DFT results

According to HISS, monoclinic Ca1 I6 K2 Mg1 [Pm] has a calculated smallest direct gap of 4.299 eV.
According to DD-RSH-CAM, monoclinic As1 H1 Sr1 [P2₁/m] ((010) plane strained biaxially by -1.6%) has a calculated smallest direct gap of 1.533 eV.